a-Ga-Zn-O (cation ratio Ga:Zn = 5:1), O atom (neighbours Ga at 1.84 Å (which has 4 O), Ga at 2.01 Å (4 O), Zn at 2.05 Å (5 O), Ga at 2.23 Å (5 O); 2.58 Å from the defect) at an O vacancy (charge +2; the missing O was bonded to 3 Ga; nearest metals Ga at 2.1 Å, Ga at 2.6 Å, Ga at 2.7 Å, Ga at 2.9 Å and Ga at 3.8 Å) by r²SCAN (remark: not checked against measurements; a learned potential made the glass; includes a lasting rearrangement of the glass; without the cell's charged background, about 0.2 eV higher per unit of positive charge; with the core hole its sign may differ) => initial-state O 1s binding-energy shift (relative to its element's mean in the defect-free film) 0.36 eV, initial-state O 1s binding-energy shift (relative to the same atom without the defect) 0.89 eV